Calculated properties

crystal  space group  case  method  remark  result
rhombohedral ordered Ga0.6In0.4Sb  R3m  neutral Sb vacancy (site 1 of 5), supercell of 30 atoms  GGA-PBEsol  -  density of states within about 0.4 eV of the Fermi energy 0.200 states/eV per atom
orthorhombic ordered Zr0.5Ti0.5Si  Pmn2_1  Zr-site Hf, 25% Hf-doped  GGA-PBEsol  -  density of states within about 0.4 eV of the Fermi energy 0.361 states/eV per atom
monoclinic Mg5Zn  P2/m  Zn-site Ag, 1/4 substitution  WC  -  density of states within about 0.4 eV of the Fermi energy 0.353 states/eV per atom
orthorhombic TaW2  Fmmm  neutral W on the Ta site, biaxially strained by -1.2% in the (001) plane ({110} in cubic notation), cell of 36 atoms  r²SCAN  -  density of states within about 0.4 eV of the Fermi energy 0.435 states/eV per atom
monoclinic VSnSe4  P2/m  neutral interstitial Cu atom, supercell of 24 atoms  PBE+D3(BJ)  -  density of states within about 0.4 eV of the Fermi energy 0.482 states/eV per atom; spin polarization around the Fermi energy 8.60 %; total spin moment m_s of the cell 0.777 μB; maximum site-projected spin moment 1.139 μB
monoclinic ordered Hf0.5Ti0.5Si1.5Ge0.5  Cm  neutral Ti vacancy (site 2 of 2), supercell of 24 atoms  GGA-PBEsol  -  density of states within about 0.4 eV of the Fermi energy 0.299 states/eV per atom
Si6C5Ge  Cm  neutral Cu interstitial, 24-atom cell  GGA-PBEsol  -  density of states within about 0.4 eV of the Fermi energy 0.124 states/eV per atom
monoclinic PtPdGeSi  P2_1/m  Ge-site Bi, 1/8 substitution  GGA-PBE  -  density of states within about 0.4 eV of the Fermi energy 0.313 states/eV per atom
trigonal SnSi2Ge3  P3m1  -  LAK  -  density of states within about 0.4 eV of the Fermi energy 0.031 states/eV per atom
monoclinic Al4N2SbP  Pm  -  LDA  -  density of states within about 0.4 eV of the Fermi energy 0.126 states/eV per atom
rhombohedral HfTa3C4  R-3m  with +3% equibiaxial strain applied parallel to (111)  GGA-PBE  -  density of states within about 0.4 eV of the Fermi energy 0.326 states/eV per atom
trigonal GST-124  -  neutral Te on the Ge site, supercell of 28 atoms  GGA-PBE  -  density of states within about 0.4 eV of the Fermi energy 0.485 states/eV per atom
NbMoO4  -  2D sheet  optB88-vdW  doubtful  density of states within about 0.4 eV of the Fermi energy 0.319 states/eV per atom
WC-type tantalum monocarbide  -  -  LDA  -  density of states within about 0.4 eV of the Fermi energy 0.718 states/eV per atom; largest normal-mode wavenumber at the simulation cell's Brillouin-zone center 551.2 cm⁻¹
Ta2AgCu3  P3m1  neutral Ta-on-Ag antisite, 24-atom cell  r²SCAN  -  density of states within about 0.4 eV of the Fermi energy 0.635 states/eV per atom
SrCaMg4  P63mc  -  r²SCAN  doubtful  density of states within about 0.4 eV of the Fermi energy 0.682 states/eV per atom